DFT results

HSE06 hybrid DFT run on YScSn2 in Amm2 finished: transverse acoustic velocity v_T in polycrystalline form = 2.389 km s⁻¹, Θ_D (elastic) = 269.5 K
r2SCAN meta-GGA run on VWRhAg in Pmmm finished: transverse acoustic velocity v_T in polycrystalline form = 2.818 km s⁻¹, Θ_D (elastic) = 383.4 K